Calculated properties

1. rock salt ZnS with Ca on 41.7% of the cation sites, stress-free, one quasi-random Zn28Ca20S48 cell: HSE06 on r2SCAN+rVV10 geometries (remark: this method missed its lab check) computed band gap (counting any defect levels) 3.16 eV
2. (Zn, W) co-doped rutile TiO2 with 1 Zn and 1 W on Ti sites in 16 formula units, most favourable arrangement found, vanishing stress tensor, Fmm2: DD-PBE0 on r2SCAN+rVV10 geometries (remark: not checked against measurements) computed band gap 3.10 eV
3. wurtzite-structure AlN containing 16.7 at.% magnesium and 16.7 at.% hafnium relative to total cations, Al32Mg8Hf8N48 SQS (one configuration), (0001) film strained biaxially by -3%, homogeneous +P to -P or reverse switching through the layered hexagonal structure: HSE06 on r2SCAN+rVV10 geometries computed band gap (at the transition state) 2.23 eV
4. antiparallel-stacked InTe bilayer (GaSe structure) in AbbA/CbbC stacking, stacking listed bottom to top, anions in uppercase: HSE06 on r2SCAN+rVV10 geometries (remark: not checked against measurements) computed band gap 1.71 eV
5. polar orthorhombic (Pca21) Hf0.5Zr0.5O2 with Ba on 3.12% of the cation sites and compensating vacancies on 1.56% of the O sites, clamped to the polar phase's (111) plane at 0% biaxial strain, in its own lowest orientation, one quasi-random Zr16Hf15BaO63 cell: r²SCAN (remark: not checked against measurements) computed band gap (counting any defect levels) 4.32 eV
6. monoclinic HfO2, space group P21/c, doped with beryllium (3.12% of cation sites) and containing 1.56% compensating oxygen vacancies, in-plane cell vectors of the polar phase's (111) plane scaled by 0% biaxial strain, own orientation of lowest energy, one special quasi-random Hf31BeO63 cell: HSE06 on r2SCAN+rVV10 geometries (remark: not checked against measurements; the monoclinic phase is strongly distorted) computed band gap (counting any defect levels) 5.73 eV
7. antipolar orthorhombic (Pbca) HfO2 with Ba on 6.25% of the cation sites and compensating vacancies on 3.12% of the O sites, clamped to the polar phase's (001) plane at 0% biaxial strain, in its own lowest orientation, one quasi-random Hf30Ba2O62 cell: HSE06 on r2SCAN+rVV10 geometries (remark: not checked against measurements) computed band gap (counting any defect levels) 5.74 eV
8. Sc-doped tetragonal (P42/nmc) ZrO2 with Sc on 12.5% of cation sites and compensating vacancies on 3.12% of O sites, in-plane cell vectors of the polar phase's (001) plane scaled by -2% biaxial strain, own orientation of lowest energy, one special quasi-random Zr28Sc4O62 cell: HSE06 on r2SCAN+rVV10 geometries (remark: not checked against measurements) computed band gap (counting any defect levels) 5.56 eV
9. Ti-substituted Pbca HfO2 (antipolar orthorhombic), Ti/(all cations) = 12.5%, in-plane cell vectors of the polar phase's (001) plane scaled by +2% biaxial strain, own orientation of lowest energy, one special quasi-random Hf28Ti4O64 cell: r2SCAN+rVV10 (remark: not checked against measurements) computed band gap (counting any defect levels) 3.26 eV
10. In:ZrO2 in the antipolar Pbca phase, 6.25 cation% In, with compensating V_O on 1.56% of O sites, in-plane cell vectors of the polar phase's (001) plane scaled by +2% biaxial strain, own orientation of lowest energy, one special quasi-random Zr30In2O63 cell: HSE06 on r2SCAN+rVV10 geometries (remark: not checked against measurements) computed band gap (counting any defect levels) 4.93 eV
11. polar Pca2₁ Hf0.5Zr0.5O2 containing Zn on 3.12% of cation sites together with compensating O-site vacancies on 1.56% of O sites, (111)-oriented film at +2% biaxial strain, single Zr16Hf15ZnO63 special quasirandom structure: r2SCAN+rVV10 (remark: not checked against measurements) computed band gap (counting any defect levels) 3.95 eV
12. polar Pca2₁ phase of Hf0.25Zr0.75O2 with 3.12 cat.% Ge, zero pressure, single Zr24Hf7GeO64 SQS realization, uniform (no nucleation or domain walls) switching through the tetragonal phase: HSE06 on r2SCAN+rVV10 geometries computed band gap (at the transition state) 5.82 eV
13. sphalerite-structure Al0.67Sc0.33N:(Mg,Si) with 4.17 at.% Mg and 4.17 at.% Si relative to all cations, σ = 0, single SQS configuration, Al28Sc16Si2Mg2N48: PBEsol (remark: the same calculation in HSE06 missed its lab check) computed band gap (counting any defect levels) 2.48 eV
14. polar Pca2₁ Hf0.5Zr0.5O2 containing Sr on 3.12% of cation sites together with compensating O-site vacancies on 1.56% of O sites, in-plane cell vectors of the polar phase's (001) plane scaled by -1% biaxial strain, own orientation of lowest energy, one special quasi-random Zr16Hf15SrO63 cell: r2SCAN+rVV10 (remark: not checked against measurements) computed band gap (counting any defect levels) 4.11 eV
15. (Sc, Cl)-codoped TiO2 in the α-PbO2 structure (1 Sc_Ti + 1 Cl_O in 16 f.u.), most stable of the configurations tested, unstressed, P1 space group: HSE06 on r2SCAN+rVV10 geometries (remark: not checked against measurements; the α-PbO2-type cell's phonons weren't tested) computed band gap 4.14 eV
16. h-BN-like GaN with 33.3% Gd substitution on the cation sublattice, layers constrained to be planar, epitaxially strained to the (0001) plane of the wurtzite phase at +1% biaxial strain, single Ga32Gd16N48 SQS: r²SCAN (remark: the same calculation in HSE06 missed its lab check; 4f levels left out) computed band gap (counting any defect levels) 1.54 eV
17. polar orthorhombic (Pca21) HfO2 with C on 1.56% of the anion sites and compensating vacancies on 1.56% of the O sites, stress-free, Hf32CO62 cell, lowest unconstrained path found for polarization reversal in 32 formula units: HSE06 on r2SCAN+rVV10 geometries computed band gap (at the transition state) 4.32 eV
18. few-layer MoS2 (N = 6) with AbA BcB CaC BcB CaC BcB stacking, stacking listed bottom to top, anions in uppercase: HSE06 on r2SCAN+rVV10 geometries (remark: not checked against measurements) computed band gap 1.45 eV
19. monoclinic (P21/c) HfO2 with Nd on 6.25% of the cation sites and compensating vacancies on 1.56% of the O sites, clamped to the polar phase's (001) plane at 0% biaxial strain, in its own lowest orientation, one quasi-random Hf30Nd2O63 cell: HSE06 on r2SCAN+rVV10 geometries (remark: not checked against measurements; 4f levels left out) computed band gap (counting any defect levels) 5.11 eV
20. CaTiO3–CaHfO3 perovskite superlattice with (111) orientation, alternating 2 and 2 cation planes, zero stress, space group Pc: DD-PBE0 on r2SCAN+rVV10 geometries (remark: not checked against measurements) computed band gap 4.68 eV
21. sphalerite-structure AlN:(Ca,Sn) with 25 at.% Ca and 25 at.% Sn relative to all cations, σ = 0, single SQS configuration, Al24Ca12Sn12N48: PBEsol (remark: the same calculation in HSE06 missed its lab check) computed band gap (counting any defect levels) 0.48 eV
22. a bilayer of GaSe-type GaInS2 (S-In-Ga-S from the bottom) on SnS2 in AbC BaaB stacking, sites lettered from the bottom, anions in capitals, strained to a common lattice: HSE06 on r2SCAN+rVV10 geometries (remark: not checked against measurements) computed band gap 2.05 eV
23. wurtzite-structure Al0.67Sc0.33N containing 8.33 at.% calcium and 8.33 at.% titanium relative to total cations, σ = 0, single SQS configuration, Al24Sc16Ti4Ca4N48: HSE06 (remark: this method missed its lab check) computed band gap (counting any defect levels) 2.86 eV
24. bilayer of WSiGeN4 (N-Ge-N-W-N-Si-N from the bottom) on WSiGeN4 (N-Si-N-W-N-Ge-N from the bottom) in AbBcBbA BaAcAaB stacking, stacking listed bottom to top, anions in uppercase: r2SCAN+rVV10 (remark: not checked against measurements) computed band gap 1.68 eV